First-principles data

formula	case	functional	remark	result
amorphous Al2O3 with 7.2 OH groups/nm²	surface O atom (bonded to H and Al, and to Al of the adsorbate; level with the adsorbate-free surface's top heavy atom) beside intact adsorbed AlMe2(OiPr), coverage 0.90 per nm²	r²SCAN on r²SCAN+rVV10 geometries	one small patch, and a learned potential made the glass; the surface is metastable, as it has a lower form; a bond of the surface opens	Bader charge of O (ground state) -1.48 e; Bader charge of O (with the core hole, counting its charge) -1.04 e
(2×2)-O/Ru(0001) (0.25 ML, hcp hollow)	O atom (in Cl3MoO; bonded to Mo) of reacted MoOCl4 (split into Cl3MoO (on O and Ru) and Cl (on Ru)), coverage 0.99 per nm²	r²SCAN on r²SCAN+rVV10 geometries	other products may be lower	Bader charge of O (ground state) -0.76 e; Bader charge of O (with the core hole, counting its charge) -0.56 e; adsorbate's gain of Bader electrons with the core hole (which overstates the charge transfer) 0.88